r2SCAN, from the optical spectrum run on Nb5Se4 in I4/m, tetragonal finished: plasma frequency of the Drude term = 3.10 eV
PBEsol, from the optical spectrum run on Ir3Pd3Pt4H2 in Pmm2, orthorhombic, wavelength: 633, thickness: 10 finished: plasma frequency of the Drude term = 5.58 eV